We ran LAK on r²SCAN geometries on hexagonal ZnO (P63mc) with V substituting for 6.25% of the Zn atoms (2.6×10²¹ cm⁻³) (neutral dopants arranged periodically, fixed undoped r2SCAN cell, without spin-orbit interaction) (remark: not checked against measurements) and found that its height of the Fermi level above the conduction band bottom for rigid-band doping of the pure crystal to the same free-electron density is 1.737 eV and its g(E_F) of the undoped host in the rigid-band model at equal electron concentration is 3.3e+21 per eV per cm³.
When 2H-WS2 (P63/mmc) with 6.25% of the S atoms replaced by Cl (2.3×10²¹ cm⁻³) (bulk layered material, dopants in the neutral charge state, periodically repeated, pristine-host r2SCAN+rVV10 cell, 3m point symmetry at the dopant site, without SOC) is calculated with r²SCAN on r²SCAN+rVV10 geometries (remark: not checked against measurements; another form is close in energy, and other methods may prefer it; the sampled k-points may miss some valleys), the electron Fermi energy (E_F − E_c) with the donors replaced by host atoms and their electrons compensated by jellium is 0.271 eV.
We ran r²SCAN on anatase TiO2 (I41/amd) with H/(H+O) = 1.56% (9.1×10²⁰ cm⁻³) (neutral dopants arranged periodically, fixed undoped r2SCAN cell, without spin-orbit interaction) (remark: not checked against measurements) and found that its height of the Fermi level above the conduction band bottom for rigid-band doping of the pure crystal to the same free-electron density is 0.317 eV and its g(E_F) of the undoped host in the rigid-band model at equal electron concentration is 5.3e+21 per eV per cm³.
We ran TASK on r²SCAN geometries on P-4m2 Si3Ge with 3.8×10²⁰ Sb atoms/cm³ occupying 1.04% of the Si positions (long-range-ordered alloy, q = 0 dopant with periodic images, nearest neighbors 2 Si and 2 Ge, r2SCAN lattice of the undoped host, site point group mm2, no SOC) (remark: not checked against measurements; another form is close in energy, and other methods may prefer it) and found that its height of the Fermi level above the conduction band bottom for rigid-band doping of the pure crystal to the same free-electron density is 0.347 eV and its g(E_F) of the undoped host in the rigid-band model at equal electron concentration is 2.8e+21 per eV per cm³.